Relaxed structures from a DFT study of interstitial H in amorphous In-Si oxide (In:Si = 14:1)

They can include metastable forms and reference structures, such as a clean host or a free molecule. Learned potentials proposed many of the starting structures, and made any amorphous part.

A periodic cell (HIn56O92Si4, charge -1), relaxed in r2SCAN:
153
Lattice="12.5592 0 0 0 12.5592 0 0 0 12.5592" pbc="T T T"
O 4.864 1.02 0.158
O 7.786 1.941 0.207
O 6.327 4.436 0.259
In 9.067 0.212 0.419
In 8.545 4.153 0.365
In 11.381 6.48 0.401
O 7.507 9.25 0.479
In 5.337 8.924 0.572
O 10.22 8.203 0.652
O 6.158 6.983 0.889
O 3.302 8.452 0.916
In 8.281 7.342 1.152
In 1.461 3.994 1.369
O 9.49 10.869 1.35
O 6.949 12.195 1.416
O 12.315 2.454 1.478
O 9.604 5.697 1.494
O 0.095 11.503 1.49
O 2.474 1.94 1.606
O 3.111 5.537 1.594
In 1.962 9.871 1.615
In 11.28 9.88 1.599
In 4.79 12.098 1.783
O 0.204 5.973 1.91
In 5.459 5.347 1.977
O 2.73 11.717 2.139
H 5.894 2.523 2.214
In 0.905 0.657 2.416
O 8.988 3.339 2.356
O 0.332 8.646 2.354
In 7.624 10.308 2.373
O 9.366 0.825 2.525
In 7.434 1.762 2.518
O 5.447 10.038 2.495
In 10.824 2.442 2.962
Si 0.04 7.141 3.016
O 8.185 8.28 3.138
O 7.169 5.211 3.405
O 5.046 6.906 3.414
In 3.447 2.386 3.51
O 1.791 3.96 3.465
O 4.636 4.166 3.484
O 11.089 7.197 3.547
O 4.642 0.506 3.614
In 9.322 5.058 3.626
In 3.147 5.73 3.831
O 11.796 0.815 3.936
O 2.724 9.521 3.873
O 10.938 10.335 3.97
In 4.668 8.844 4.085
O 11.19 4.13 4.159
O 1.093 6.734 4.213
O 7.986 11.184 4.219
In 9.804 12.195 4.166
O 2.001 0.971 4.29
In 2.973 11.636 4.287
In 9.773 8.386 4.585
O 0.859 11.209 4.632
O 7.088 1.823 4.696
In 6.898 6.892 4.679
In 6.248 3.812 5.002
In 0.509 4.535 5.061
Si 12.11 10.442 5.127
O 8.986 6.536 5.223
O 4.404 2.554 5.437
O 3.532 7.384 5.362
O 6.254 8.739 5.424
O 8.51 3.996 5.51
In 1.779 8.391 5.484
In 5.511 0.693 5.643
O 4.441 11.315 5.743
In 0.473 0.692 5.777
O 12.387 8.977 5.761
O 9.789 0.721 5.902
O 2.589 4.842 5.882
In 7.338 10.376 6.098
O 0.878 2.729 6.161
O 5.945 5.592 6.243
O 9.296 9.524 6.21
O 11.696 11.375 6.438
In 8.417 2.129 6.497
In 9.751 5.173 6.804
In 3.013 2.954 6.937
O 12.018 5.188 6.905
In 3.923 6.075 6.931
O 6.95 12.273 6.911
O 6.57 2.891 7.286
O 2.356 9.636 7.337
O 1.752 12.249 7.356
O 4.226 1.065 7.564
O 10.191 3.154 7.633
O 1.667 7.25 7.623
In 3.741 11.569 7.697
In 10.432 0.194 7.807
In 12.307 3.223 7.91
O 10.123 7.042 7.908
In 0.463 10.549 7.938
O 12.222 1.103 8.007
O 4.124 7.738 8.227
In 9.684 9.124 8.227
O 7.322 9.782 8.24
O 4.222 4.452 8.291
In 6.471 4.8 8.274
In 12.244 6.81 8.302
Si 2.63 8.357 8.375
O 8.727 1.182 8.618
O 8.574 4.916 8.607
O 1.887 2.81 8.741
O 12.026 8.881 8.842
O 9.739 11.124 8.773
In 5.503 1.942 8.937
In 7.73 11.822 8.984
In 5.833 8.664 9.156
O 4.5 10.384 9.172
In 1.375 0.757 9.305
O 6.633 6.621 9.343
In 9.041 3.04 9.553
O 1.039 5.492 9.77
O 0.441 11.385 9.805
O 6.181 0.266 9.927
In 9.005 6.517 9.878
O 2.236 8.8 9.875
O 6.892 3.294 10.015
O 11.92 3.486 9.955
In 2.921 4.3 10.105
O 9.1 8.551 10.16
O 11.171 6.127 10.266
O 3.056 0.083 10.382
O 4.297 2.677 10.571
Si 12.284 4.959 10.567
In 0.309 9.057 10.845
In 3.279 10.61 10.866
O 5.387 8.346 11.123
O 3.901 5.857 11.167
O 8.217 11.565 11.282
O 0.82 1.211 11.424
In 5.995 6.287 11.394
O 9.784 3.396 11.451
O 8.198 6.083 11.762
In 9.221 9.758 11.819
In 6.264 12.103 11.837
In 11.694 2.486 11.94
In 5.982 2.651 11.875
O 11.353 10.114 11.888
In 12.502 11.893 11.881
O 10.807 0.606 12.006
In 2.915 1.624 11.977
O 2.119 3.614 11.969
O 0.608 7.39 12.061
O 1.591 10.353 12.091
O 12.222 4.681 12.185
O 4.711 10.862 12.426
In 2.587 6.772 12.502

A periodic cell (HIn56O92Si4, charge -1), relaxed in HSE06:
153
Lattice="12.5592 0 0 0 12.5592 0 0 0 12.5592" pbc="T T T"
O 4.869 1.02 0.156
O 7.791 1.928 0.213
O 6.35 4.423 0.288
In 9.072 0.204 0.427
In 8.56 4.154 0.354
In 11.395 6.482 0.437
O 7.526 9.239 0.475
O 10.236 8.196 0.643
In 5.35 8.928 0.554
O 6.165 6.979 0.89
O 3.315 8.456 0.9
In 8.29 7.346 1.146
In 1.484 3.974 1.387
O 9.503 10.862 1.351
O 6.949 12.175 1.408
O 12.318 2.468 1.475
O 9.585 5.701 1.5
O 0.109 11.512 1.479
O 2.469 1.927 1.616
O 3.102 5.537 1.608
In 1.977 9.873 1.588
In 11.295 9.887 1.583
In 4.806 12.097 1.782
O 0.214 5.99 1.919
In 5.471 5.345 1.987
O 2.754 11.695 2.134
H 5.903 2.486 2.231
O 9.009 3.336 2.345
O 0.351 8.664 2.334
In 0.9 0.657 2.417
In 7.633 10.3 2.365
O 9.364 0.826 2.539
In 7.459 1.779 2.523
O 5.459 10.02 2.476
In 10.84 2.442 2.957
Si 0.057 7.166 3.017
O 8.194 8.277 3.124
O 7.157 5.188 3.433
O 5.048 6.878 3.425
In 3.445 2.37 3.517
O 1.79 3.957 3.476
O 4.629 4.147 3.47
O 11.11 7.245 3.539
O 4.639 0.503 3.609
In 9.307 5.033 3.634
In 3.143 5.711 3.836
O 11.8 0.827 3.94
O 2.744 9.524 3.888
In 4.669 8.815 4.047
O 10.945 10.355 3.986
O 11.192 4.131 4.143
O 1.106 6.747 4.207
O 8.009 11.156 4.211
In 9.803 12.196 4.171
O 1.997 0.962 4.277
In 2.974 11.633 4.273
In 9.765 8.384 4.569
O 7.072 1.84 4.712
In 6.898 6.877 4.691
O 0.866 11.222 4.657
In 6.225 3.807 5.008
In 0.503 4.523 5.066
Si 12.117 10.447 5.138
O 8.988 6.528 5.199
O 4.387 2.55 5.446
O 3.526 7.37 5.357
O 6.25 8.735 5.384
O 8.52 4.001 5.525
In 1.791 8.398 5.48
In 5.501 0.697 5.647
O 12.405 8.98 5.746
In 0.489 0.693 5.779
O 4.407 11.361 5.752
O 9.763 0.72 5.901
O 2.586 4.84 5.888
In 7.338 10.354 6.082
O 0.873 2.729 6.169
O 5.933 5.581 6.243
O 9.272 9.485 6.205
In 8.414 2.145 6.499
O 11.703 11.365 6.456
In 9.742 5.179 6.815
O 12.01 5.183 6.907
In 3.912 6.079 6.932
O 6.929 12.235 6.89
In 3.014 2.967 6.955
O 6.572 2.897 7.31
O 2.331 9.637 7.328
O 1.747 12.26 7.381
O 4.243 1.075 7.584
O 1.646 7.256 7.632
O 10.181 3.173 7.655
In 3.73 11.591 7.697
In 10.423 0.198 7.794
In 12.295 3.219 7.913
O 10.11 7.053 7.89
O 12.205 1.107 7.994
In 0.464 10.557 7.956
O 4.099 7.745 8.219
In 9.665 9.125 8.221
O 7.293 9.77 8.239
O 4.211 4.469 8.298
In 6.458 4.801 8.279
In 12.225 6.822 8.286
Si 2.608 8.369 8.37
O 8.721 1.185 8.599
O 8.557 4.928 8.613
O 1.892 2.803 8.74
O 9.7 11.128 8.726
O 12.03 8.888 8.851
In 7.709 11.822 8.946
In 5.505 1.939 8.961
In 5.803 8.662 9.15
O 4.464 10.388 9.161
In 1.358 0.772 9.311
O 6.602 6.613 9.343
In 9.014 3.041 9.546
O 1.079 5.479 9.8
O 0.413 11.42 9.801
O 6.194 0.255 9.928
In 9.014 6.518 9.876
O 2.222 8.825 9.864
O 6.888 3.28 10.029
O 11.952 3.48 9.961
In 2.926 4.303 10.125
O 11.196 6.11 10.177
O 9.123 8.546 10.157
O 3.034 0.1 10.398
O 4.306 2.688 10.59
Si 12.303 4.962 10.555
In 0.313 9.048 10.853
In 3.277 10.64 10.864
O 5.417 8.346 11.118
O 3.912 5.848 11.206
O 8.229 11.561 11.296
O 0.814 1.215 11.43
O 9.775 3.381 11.434
In 6 6.297 11.396
O 8.199 6.077 11.746
In 9.227 9.757 11.814
In 6.283 12.107 11.84
In 11.695 2.493 11.936
In 5.988 2.654 11.897
O 11.361 10.115 11.887
In 12.496 11.9 11.874
O 10.817 0.617 12.048
In 2.915 1.629 11.979
O 2.119 3.609 11.989
O 0.616 7.385 12.06
O 1.593 10.356 12.076
O 12.183 4.704 12.17
O 4.728 10.865 12.406
In 2.59 6.766 12.52

A periodic cell (In56O92Si4), relaxed in r2SCAN:
152
Lattice="12.5592 0 0 0 12.5592 0 0 0 12.5592" pbc="T T T"
O 4.88 1.057 0.214
O 6.305 4.368 0.326
In 11.336 6.433 0.34
In 9.107 0.171 0.413
O 7.672 1.89 0.381
In 8.494 4.129 0.428
O 7.492 9.234 0.497
In 5.332 8.935 0.556
O 10.187 8.17 0.654
O 6.119 6.986 0.869
O 3.306 8.447 0.906
In 8.257 7.311 1.163
In 1.424 3.98 1.34
O 9.482 10.827 1.348
O 12.286 2.408 1.498
O 9.582 5.651 1.501
O 0.086 11.469 1.489
O 6.939 12.186 1.51
O 2.427 1.916 1.589
O 3.102 5.523 1.6
In 1.943 9.843 1.611
In 11.273 9.834 1.58
In 4.76 12.048 1.785
O 0.164 5.928 1.871
In 5.429 5.373 1.959
O 2.711 11.694 2.146
O 0.317 8.604 2.334
In 0.876 0.636 2.412
O 8.912 3.276 2.417
In 7.627 10.268 2.401
O 9.473 0.758 2.497
In 7.5 1.573 2.536
O 5.442 10.013 2.498
In 10.814 2.422 2.985
Si 0.02 7.095 2.984
O 8.186 8.25 3.158
O 1.793 3.938 3.443
O 4.715 4.033 3.365
O 7.175 5.255 3.393
O 5.017 6.852 3.441
O 4.691 0.582 3.538
In 3.405 2.366 3.499
O 11.077 7.151 3.54
In 9.308 5.037 3.637
In 3.153 5.686 3.823
O 2.711 9.494 3.841
O 11.808 0.797 3.98
O 10.952 10.293 3.992
In 4.656 8.812 4.075
O 11.175 4.109 4.156
O 1.09 6.697 4.175
O 8.016 11.19 4.221
In 9.862 12.157 4.178
O 2 0.934 4.287
In 2.943 11.6 4.277
O 7.033 1.847 4.536
In 9.794 8.356 4.596
In 6.913 6.904 4.699
O 0.862 11.163 4.692
In 6.248 3.832 4.97
In 0.508 4.52 5.035
Si 12.106 10.396 5.166
O 8.998 6.516 5.262
O 4.394 2.571 5.426
O 3.528 7.393 5.361
In 1.766 8.369 5.445
O 6.256 8.758 5.404
O 8.47 3.976 5.506
In 5.49 0.719 5.607
O 4.434 11.351 5.7
In 0.487 0.685 5.799
O 2.619 4.842 5.84
O 12.372 8.918 5.778
O 9.757 0.685 5.91
In 7.353 10.394 6.096
O 0.903 2.731 6.161
O 5.946 5.589 6.24
O 9.288 9.469 6.235
In 8.429 2.121 6.51
O 11.681 11.326 6.473
In 9.748 5.16 6.81
O 12.024 5.182 6.848
In 3.011 2.963 6.94
In 3.925 6.087 6.925
O 6.942 12.327 6.873
O 6.566 2.862 7.246
O 2.358 9.635 7.301
O 1.75 12.252 7.373
O 4.195 1.076 7.56
O 10.182 3.151 7.576
O 1.735 7.229 7.606
In 3.74 11.571 7.664
In 10.445 0.172 7.816
In 12.301 3.241 7.902
O 12.222 1.117 7.99
O 10.19 6.982 8.005
In 0.486 10.537 7.958
In 12.315 6.806 8.217
O 4.161 7.761 8.207
In 9.728 9.102 8.246
O 7.298 9.83 8.22
O 4.21 4.453 8.282
In 6.478 4.779 8.26
Si 2.666 8.375 8.35
O 8.752 1.182 8.634
O 8.578 4.899 8.623
O 1.845 2.853 8.76
O 12.041 8.856 8.843
O 9.733 11.109 8.787
In 5.518 1.916 8.908
In 7.737 11.83 8.99
In 5.849 8.685 9.143
O 4.484 10.397 9.15
In 1.37 0.765 9.312
O 6.627 6.614 9.328
In 9.103 3.043 9.565
O 0.79 5.51 9.688
O 2.236 8.813 9.843
O 0.431 11.404 9.801
O 6.192 0.267 9.943
O 11.681 3.516 9.911
In 8.947 6.514 9.915
O 6.909 3.265 9.999
In 2.922 4.279 10.098
O 9.014 8.561 10.144
O 3.04 0.087 10.42
O 4.295 2.649 10.531
Si 12.12 4.944 10.595
O 10.963 6.105 10.654
In 0.32 9.009 10.853
In 3.282 10.607 10.856
O 3.873 5.869 11.129
O 5.368 8.367 11.101
O 8.205 11.568 11.323
O 0.799 1.226 11.418
In 5.959 6.308 11.373
O 9.685 3.248 11.553
In 5.963 2.661 11.828
O 8.112 6.053 11.785
In 9.208 9.729 11.829
O 11.354 10.073 11.879
In 12.515 11.863 11.87
In 6.268 12.143 11.87
O 10.807 0.55 11.958
In 2.914 1.614 11.991
In 11.657 2.442 11.961
O 2.194 3.622 11.971
O 0.618 7.343 12.054
O 1.594 10.329 12.081
O 12.274 4.556 12.187
O 4.718 10.884 12.425
In 2.584 6.757 12.518

A periodic cell (HIn56O92Si4, charge +1), relaxed in r2SCAN:
153
Lattice="12.5592 0 0 0 12.5592 0 0 0 12.5592" pbc="T T T"
O 5.23 4.404 0.035
In 2.525 6.763 0.004
O 4.896 1.012 0.133
In 11.385 6.502 0.307
In 8.723 4.104 0.443
In 9.015 0.172 0.558
O 7.526 2.281 0.552
In 5.311 8.909 0.589
O 7.474 9.162 0.579
O 10.13 8.183 0.726
O 6.032 6.932 0.856
O 3.27 8.428 0.969
In 1.458 3.943 1.357
O 9.781 5.646 1.376
In 8.218 7.237 1.367
O 6.965 12.218 1.396
O 9.471 10.86 1.472
O 0.144 11.425 1.536
O 2.484 1.906 1.586
O 12.34 2.429 1.555
In 11.248 9.846 1.626
In 1.923 9.875 1.613
O 3.164 5.526 1.659
O 0.252 5.944 1.838
In 4.803 12.062 1.76
In 5.504 5.311 2.019
O 2.757 11.712 2.136
In 0.913 0.637 2.433
O 0.283 8.6 2.358
In 7.612 10.289 2.443
O 9.008 3.402 2.505
O 5.441 9.988 2.522
O 9.301 0.883 2.576
In 7.353 1.953 2.658
O 7.513 5.751 2.939
In 10.826 2.405 3.03
O 5.593 3.445 3.015
Si 0.01 7.082 2.968
O 8.277 8.385 3.26
In 3.551 2.339 3.424
O 4.77 0.544 3.548
O 1.971 3.942 3.454
O 11.051 7.074 3.514
In 9.515 5.178 3.591
O 5.028 6.626 3.588
In 3.034 5.835 3.816
O 2.731 9.483 3.8
O 11.823 0.771 3.967
O 10.927 10.359 4.012
O 11.28 4.111 4.147
In 4.674 8.759 4.083
O 1.056 6.716 4.191
In 9.746 12.179 4.164
O 2.06 0.937 4.288
O 7.909 11.217 4.282
In 2.973 11.587 4.257
O 7.143 1.732 4.735
In 7.024 6.886 4.695
In 9.891 8.396 4.657
O 0.894 11.136 4.73
In 0.568 4.512 5.047
In 6.275 3.725 5.156
Si 12.091 10.427 5.174
O 4.405 2.672 5.341
O 9.069 6.548 5.291
O 8.437 4.045 5.413
O 3.486 7.454 5.353
In 1.734 8.46 5.43
O 6.248 8.681 5.427
In 5.542 0.63 5.601
O 12.298 8.899 5.7
O 4.429 11.306 5.699
In 0.516 0.686 5.792
O 2.642 4.896 5.83
O 9.805 0.666 5.918
In 7.353 10.317 6.133
O 0.948 2.734 6.155
O 6.004 5.593 6.23
O 9.308 9.47 6.295
In 8.52 2.159 6.479
O 11.716 11.322 6.51
In 9.731 5.206 6.832
O 12.032 5.194 6.822
In 3.026 2.99 6.905
In 3.977 6.129 6.888
O 6.874 12.201 6.973
O 6.612 2.883 7.253
O 2.337 9.649 7.272
O 4.235 1.1 7.441
O 1.758 12.27 7.412
O 10.169 3.203 7.498
O 1.723 7.24 7.596
In 3.746 11.587 7.661
In 10.469 0.112 7.818
In 12.294 3.27 7.872
O 12.209 1.15 7.957
In 0.494 10.552 8.005
O 10.186 6.963 8.072
O 4.224 4.479 8.238
In 12.305 6.82 8.189
O 4.153 7.795 8.185
In 6.472 4.768 8.317
Si 2.647 8.386 8.325
In 9.674 9.055 8.327
O 7.354 9.746 8.275
O 8.79 1.179 8.592
O 1.833 2.884 8.748
O 8.572 4.894 8.659
O 12.029 8.867 8.85
O 9.738 11.08 8.831
In 5.537 1.879 8.857
In 7.759 11.816 8.983
In 5.831 8.69 9.16
O 4.524 10.437 9.15
In 1.328 0.787 9.314
O 6.581 6.599 9.391
In 9.145 3.02 9.541
O 0.666 5.501 9.656
O 2.209 8.887 9.797
O 0.319 11.47 9.818
O 11.583 3.486 9.862
O 6.248 0.29 9.955
O 6.929 3.227 9.977
In 2.895 4.286 10.048
In 8.839 6.439 10.051
O 9.002 8.473 10.253
O 3.016 0.068 10.371
O 4.284 2.622 10.422
Si 12.042 4.888 10.585
O 10.838 5.989 10.777
In 0.292 9.05 10.844
In 3.283 10.59 10.842
O 3.647 6.029 10.967
O 5.296 8.401 11.112
O 0.811 1.247 11.441
In 5.759 6.318 11.366
O 8.235 11.556 11.372
O 9.697 3.049 11.553
In 5.975 2.623 11.752
In 6.251 12.03 11.822
In 2.953 1.591 11.95
O 7.874 5.731 11.853
In 9.179 9.691 11.916
O 11.333 10.068 11.932
In 12.499 11.859 11.918
In 11.667 2.398 12.021
O 0.592 7.372 12.022
O 2.465 3.68 12.065
O 12.369 4.473 12.139
O 1.587 10.338 12.064
O 10.814 0.523 12.233
O 4.685 10.845 12.441
H 4.246 4.306 12.51

A periodic cell (HIn56O92Si4, charge +1), relaxed in HSE06:
153
Lattice="12.5592 0 0 0 12.5592 0 0 0 12.5592" pbc="T T T"
O 4.913 1.005 0.106
O 5.196 4.435 0.061
In 11.381 6.505 0.299
In 8.735 4.128 0.413
In 9.06 0.089 0.622
O 7.445 2.437 0.627
In 5.335 8.916 0.567
O 7.509 9.164 0.588
O 10.144 8.195 0.711
O 6.064 6.94 0.858
O 3.287 8.447 0.924
In 1.478 3.936 1.361
O 9.747 5.681 1.355
In 8.229 7.261 1.398
O 6.987 12.198 1.363
O 0.175 11.423 1.531
O 2.494 1.897 1.588
O 12.36 2.437 1.565
O 3.116 5.545 1.648
In 11.275 9.84 1.609
In 1.944 9.878 1.591
O 9.511 10.855 1.61
In 4.832 12.073 1.741
O 0.221 5.947 1.828
In 5.529 5.325 2.027
O 2.795 11.693 2.116
O 0.298 8.602 2.339
In 0.915 0.641 2.425
O 9.082 3.433 2.499
O 5.453 9.97 2.503
In 7.611 10.275 2.458
O 9.292 0.916 2.594
In 7.408 2.066 2.693
In 10.861 2.414 3.044
O 7.519 5.76 2.961
Si 0.013 7.087 2.955
O 5.58 3.49 3.062
O 8.29 8.382 3.268
In 3.552 2.328 3.433
O 4.763 0.537 3.535
O 1.986 3.936 3.454
O 11.056 7.096 3.505
In 9.534 5.193 3.59
O 5.006 6.615 3.578
In 3.024 5.826 3.808
O 2.744 9.483 3.795
O 11.836 0.78 3.968
In 4.671 8.728 4.046
O 11.3 4.125 4.149
O 10.937 10.368 4.053
In 9.742 12.168 4.143
O 1.062 6.718 4.17
In 2.978 11.585 4.228
O 2.057 0.924 4.262
O 7.922 11.191 4.285
O 7.125 1.749 4.737
In 7.032 6.865 4.714
In 9.897 8.398 4.653
O 0.906 11.146 4.767
In 0.581 4.5 5.059
In 6.245 3.719 5.194
Si 12.103 10.429 5.198
O 9.084 6.538 5.283
O 3.478 7.447 5.344
O 4.389 2.641 5.358
O 8.416 4.049 5.424
In 1.744 8.467 5.416
O 6.244 8.667 5.382
In 5.534 0.625 5.591
O 12.321 8.898 5.696
O 4.393 11.344 5.698
In 0.543 0.683 5.788
O 2.648 4.89 5.826
O 9.779 0.658 5.897
In 7.352 10.282 6.114
O 0.962 2.725 6.166
O 5.986 5.589 6.231
O 9.284 9.416 6.301
In 8.523 2.173 6.467
O 11.723 11.303 6.54
In 9.727 5.202 6.838
O 12.041 5.177 6.825
In 3.031 2.993 6.926
In 3.959 6.134 6.887
O 6.859 12.163 6.93
O 6.609 2.88 7.273
O 2.312 9.649 7.264
O 1.754 12.281 7.437
O 4.252 1.101 7.471
O 10.16 3.21 7.49
O 1.718 7.241 7.607
In 3.735 11.6 7.651
In 10.461 0.117 7.788
O 12.198 1.152 7.945
In 12.282 3.265 7.87
In 0.499 10.555 8.024
O 10.199 6.95 8.066
O 4.211 4.489 8.237
In 12.308 6.813 8.184
O 4.136 7.801 8.173
In 6.46 4.756 8.324
Si 2.634 8.398 8.321
In 9.688 9.045 8.319
O 7.316 9.733 8.26
O 8.787 1.181 8.565
O 8.558 4.883 8.66
O 1.83 2.89 8.757
O 9.704 11.081 8.773
In 5.552 1.855 8.886
O 12.031 8.866 8.859
In 7.743 11.804 8.903
In 5.802 8.688 9.148
O 4.473 10.429 9.135
In 1.31 0.798 9.32
O 6.554 6.582 9.378
In 9.128 3.008 9.541
O 0.613 5.509 9.658
O 11.551 3.484 9.849
O 2.199 8.904 9.79
O 0.3 11.489 9.818
O 6.268 0.231 9.931
O 6.922 3.194 9.993
In 8.818 6.429 10.04
In 2.909 4.271 10.06
O 9.011 8.457 10.228
O 2.985 0.086 10.396
O 4.293 2.624 10.429
Si 12.004 4.879 10.582
O 10.795 5.965 10.805
In 0.297 9.05 10.846
In 3.284 10.623 10.844
O 3.645 6.015 10.983
O 5.347 8.389 11.107
O 0.791 1.25 11.44
In 5.762 6.321 11.366
O 8.289 11.54 11.43
O 9.682 3.011 11.555
In 5.948 2.667 11.784
O 7.848 5.697 11.8
In 6.303 12.034 11.817
In 9.188 9.656 11.89
O 11.333 10.078 11.932
In 12.502 11.863 11.914
In 2.952 1.589 11.955
In 11.659 2.394 12.037
O 0.588 7.378 12.019
O 1.588 10.344 12.049
O 2.457 3.66 12.064
O 12.348 4.457 12.128
O 10.837 0.521 12.313
O 4.726 10.848 12.407
H 4.217 4.355 12.534
In 2.52 6.778 12.556

A periodic cell (HIn56O92Si4, charge -1), relaxed in r2SCAN:
153
Lattice="12.5592 0 0 0 12.5592 0 0 0 12.5592" pbc="T T T"
O 4.752 0.869 0.13
O 6.516 4.532 0.223
In 9.057 0.276 0.445
O 7.569 1.934 0.37
In 8.593 4.147 0.381
H 4.269 3.335 0.465
In 11.363 6.514 0.456
In 5.326 8.87 0.548
O 7.498 9.233 0.479
O 10.204 8.221 0.704
O 6.13 6.958 0.985
O 3.273 8.386 0.951
In 8.265 7.329 1.177
O 9.462 10.893 1.33
O 12.286 2.502 1.493
In 1.398 4.003 1.463
O 9.612 5.689 1.532
O 0.129 11.457 1.484
O 6.879 12.19 1.49
In 1.935 9.854 1.579
In 11.251 9.903 1.621
O 2.373 1.922 1.681
O 3.158 5.469 1.671
In 4.748 11.972 1.774
O 0.24 5.962 1.932
In 5.458 5.19 1.959
O 2.719 11.669 2.194
O 8.909 3.33 2.393
O 0.311 8.635 2.356
In 7.608 10.291 2.369
In 0.893 0.585 2.499
O 9.324 0.826 2.544
In 7.286 1.778 2.537
O 5.429 9.925 2.487
O 5.496 3.226 2.843
In 10.772 2.411 2.951
Si 0.028 7.144 3.027
O 8.186 8.268 3.165
In 3.571 2.305 3.42
O 1.922 3.956 3.519
O 7.196 5.259 3.451
O 4.949 6.594 3.518
O 11.068 7.162 3.526
O 4.707 0.443 3.605
In 9.356 5.063 3.631
O 11.798 0.82 3.941
In 3.013 5.803 3.854
O 2.727 9.487 3.887
In 4.635 8.683 4.007
O 10.895 10.357 3.953
O 11.221 4.112 4.11
O 1.058 6.743 4.244
O 7.926 11.165 4.218
In 9.726 12.194 4.195
O 2.067 0.948 4.324
In 2.984 11.584 4.364
In 9.794 8.375 4.596
O 0.829 11.187 4.579
O 7.131 1.741 4.673
In 6.952 6.871 4.748
In 6.376 3.778 4.952
In 0.493 4.519 5.074
Si 12.08 10.441 5.108
O 4.444 2.775 5.305
O 9.031 6.509 5.255
O 3.503 7.413 5.39
O 6.201 8.689 5.382
O 8.54 3.941 5.511
In 1.754 8.431 5.527
In 5.507 0.709 5.647
O 12.327 8.946 5.685
In 0.477 0.697 5.777
O 4.438 11.358 5.839
O 9.818 0.699 5.934
O 2.572 4.891 5.884
O 0.877 2.745 6.143
In 7.266 10.349 6.077
O 9.251 9.524 6.183
O 5.989 5.551 6.254
O 11.681 11.339 6.44
In 8.438 2.082 6.543
In 9.721 5.145 6.847
In 3.018 2.978 6.875
O 11.984 5.189 6.9
In 3.973 6.06 6.904
O 6.973 12.27 6.895
O 6.595 2.837 7.306
O 1.71 12.242 7.259
O 4.232 1.168 7.427
O 2.336 9.631 7.358
O 1.612 7.257 7.602
O 10.173 3.154 7.671
In 3.721 11.645 7.821
In 10.455 0.157 7.855
In 12.295 3.238 7.916
O 10.056 7.056 7.896
O 12.208 1.133 7.962
In 0.468 10.574 7.961
O 4.084 7.656 8.247
In 9.623 9.135 8.207
O 7.328 9.726 8.199
O 4.217 4.43 8.276
In 6.446 4.741 8.303
In 12.198 6.834 8.274
Si 2.61 8.328 8.367
O 8.727 1.154 8.646
O 1.848 2.833 8.69
O 8.547 4.876 8.666
O 12.017 8.896 8.848
O 9.69 11.114 8.795
In 7.688 11.797 8.947
In 5.453 1.904 8.957
In 5.846 8.582 9.139
O 4.562 10.229 9.099
In 1.355 0.779 9.268
O 6.64 6.577 9.352
In 8.97 3.001 9.595
O 1.046 5.489 9.798
O 0.24 11.517 9.761
O 3.079 12.332 9.804
O 6.097 0.165 9.867
In 9.007 6.544 9.865
O 2.213 8.76 9.873
O 11.928 3.471 9.99
O 6.774 3.241 10.085
In 2.869 4.288 10.078
O 11.179 6.123 10.141
O 9.084 8.585 10.168
O 4.115 2.56 10.496
Si 12.268 4.972 10.567
In 3.345 10.509 10.792
In 0.297 9.008 10.858
O 5.382 8.26 11.121
O 3.93 5.751 11.218
O 8.214 11.64 11.331
O 0.982 1.155 11.439
In 6.049 6.258 11.433
O 9.718 3.193 11.507
O 8.29 6.153 11.775
In 9.208 9.79 11.831
In 6.245 12.147 11.84
In 11.765 2.488 11.949
O 11.363 10.091 11.905
In 12.528 11.87 11.87
In 5.734 2.777 12.003
O 1.882 3.727 11.991
O 1.624 10.355 12.026
O 10.875 0.614 12.106
O 0.614 7.357 12.09
In 2.895 1.839 12.159
O 12.029 4.731 12.171
O 4.732 10.786 12.379
In 2.6 6.683 12.52
